formula & symmetry & system & functional & remark & result \\
\hline
homogeneous gas reaction CoCl2 + CH3 → CoCl + CH3Cl (abstraction route) & - & - & transition-state theory with Eckart tunneling on r2SCAN-D4//ωB97X-D3(BJ) & not checked against measurements; part of the path wasn't followed, so the barrier may be higher & log10 rate constant (cm3 molecule-1 s-1, 100 °C, high-P limit) -20.1; log10 rate constant (cm3 molecule-1 s-1, 200 °C, high-P limit) -17.8; log10 rate constant (cm3 molecule-1 s-1, 300 °C, high-P limit) -16.3; log10 rate constant (cm3 molecule-1 s-1, 400 °C, high-P limit) -15.3 \\
isolated Rh⁰–Te⁰ atom pair & - & lowest electronic state found, head-on collision, by centre-of-mass energy & scalar-relativistic r2SCAN & not checked against measurements & apsis of the collision at 1 eV 1.898 Å; apsis of the collision at 3 eV 1.828 Å; apsis of the collision at 10 eV 1.675 Å; apsis of the collision at 30 eV 1.477 Å; apsis of the collision at 100 eV 1.220 Å; apsis of the collision at 300 eV 0.970 Å \\
Si–N bond cleavage by aqueous HF2⁻ in the silicon nitride cluster model Si(NH2)3-N(SiH3)2 & - & 3 further explicit waters, etchant at 1 mol/L, associative path & ωB97M-V/SMD//B3LYP-D4 & this method missed its lab check; probably overstates the barrier, as another protonated group would leave first; ωB97M-V's Si-N barriers are far below those from measured etch rates & free energy of activation ΔG_act (25 °C, max. rise from reactants or any prior minimum) 86.5 kJ/mol; log₁₀(k_TST/s⁻¹) per bond (25 °C, [etchant] = 1 M) -2.4; Eyring log(k2/M⁻¹ s⁻¹) per bond at 25 °C and infinite dilution -0.8 \\
Al & Fm-3m & Ag on Al's site & r2SCAN meta-GGA & - & relaxation volume in a 216-site supercell 1.9 Å^3; distance from the point-defect atom to the closest aluminum atom 2.84 Å \\
rocksalt MgO & - & germanium replacing magnesium & r2SCAN meta-GGA & - & shortest Ge–O separation, defect charge +2 1.94 Å; off-centre displacement of the Ge atom at charge +2 0.00 Å \\
amorphous TiO2 with 4.1 OH per nm² & - & MoO2Cl2 adsorbed on a full inhibitor layer of trimethoxy(propyl)silane (bound by Si(nPr)(OMe)3 + H* → SiC5H13O2* + CH4O; 2.0 per nm²), less one molecule per cell,, 1.46 nm² cell & transition-state theory on r2SCAN+rVV10 & not checked against measurements; one patch of a glass that a learned potential made; with estimated vibrations & Arrhenius activation energy Ea,des for desorption of the intact molecule, T = 400 °C 1.23 eV; log10 of the pre-exponential factor for molecular desorption in s⁻¹ at 400 °C 17.5; log10 k_des (k_des in s⁻¹) for desorption of the intact molecule at 250 °C 5.6; log10 k_des (k_des in s⁻¹) for desorption of the intact molecule at 400 °C 8.3; log10 k_des (k_des in s⁻¹) for desorption of the intact molecule at 550 °C 9.9 \\
the reaction CH2NH* → CH2* + NH* on Si-terminated hexagonal MoSi2(10-11) & - & - & rev-vdW-DF2 & - & carbon-nitrogen distance in the activated complex (bond being broken) 2.41 Å; transition-state imaginary-mode wavenumber with immobile slab atoms, sign dropped 366 cm⁻¹; net Bader charge on the adsorbate in the activated complex -1.74 e; ZPE(TS) − ZPE(reactant state) -0.14 eV \\
amorphous InGaZnO4 of low density (5.24 g/cm³) & - & In atom (with a share of the trapped electrons; neighbours O at 2.12, 2.15 and 2.23 Å; nearest metal Ga at 2.72 Å; 3.9 Å from the defect) at an O vacancy holding one H (charge -1; as H on metal; the missing O was bonded to 2 In and 1 Ga; nearest metals Ga at 1.8 Å, In at 2.2 Å, In at 2.5 Å, Ga at 3.2 Å and In at 3.5 Å) & r2SCAN meta-GGA & not checked against measurements; a learned potential made the glass; metals trap two of the electrons, and in HSE06 such forms are almost never as stable as charge +1; includes a lasting rearrangement of the glass; without the cell's charged background, about 0.2 eV higher per unit of positive charge; with the core hole its sign may differ & ΔEB(In 1s, initial state) with respect to the pristine-film In average 0.24 eV; initial-state indium 1s core-electron binding energy minus that of the same atom without the defect -0.10 eV \\
trigonal YOF & - & interstitial ruthenium & DD-RSH-CAM & a lower state may be missing; this method missed its lab check & minimum stable charge state -2 e \\
slab of GaN(0001) passivated with OH on ¾ of its uppermost Ga atoms and H2O on the remaining ¼, at an added HCl coverage of 5.7 per nm² & - & 1.05 nm² cell & r2SCAN+rVV10 & a rebuilt layer, which a real surface needn't reach; the polar slab has an unscreened field; the starting surface has a lower form & mean net Bader charge before modification, lifted surface Ga atoms bonded to 1 added Cl atoms 1.74 e; Bader charge after modification (mean), lifted surface Ga bonded to 1 added Cl 1.96 e; average length on the unmodified surface of the back bonds to N that stay intact, for surface Ga later lifted and bonded to 1 added Cl 1.945 Å; mean bond length after surface treatment for the retained back bonds to nitrogen of a lifted surface gallium atom binding 1 added Cl 2.048 Å \\
bromine adatom on unpassivated Si(100) with dimers buckled in a p(2×2) pattern & - & coverage 0.85 per nm² & rev-vdW-DF2//r2SCAN+rVV10 & the same calculation in r2SCAN+rVV10 missed its lab check & adsorption energy, negative when adsorption is favourable -3.31 eV; ΔE_ads relative to ½ Br2(g) -2.07 eV \\
the gas-phase reaction HfI4 + B(OH)(OSiH3)2 → Hf(OB(OSiH3)2)I3 + HI & - & second reactant: a molecular model of boron's hydroxyl; surface modeled: silica & transition-state theory with Eckart tunneling on ωB97M-V//ωB97X-D3(BJ) & not checked against measurements; another of the model's groups binds in the highest saddle, which may lie too low & log10 rate constant (cm3 molecule-1 s-1, 100 °C, high-P limit) -16.3; log10 rate constant (cm3 molecule-1 s-1, 200 °C, high-P limit) -16.1; log10 rate constant (cm3 molecule-1 s-1, 300 °C, high-P limit) -16.0; log10 rate constant (cm3 molecule-1 s-1, 400 °C, high-P limit) -15.9 \\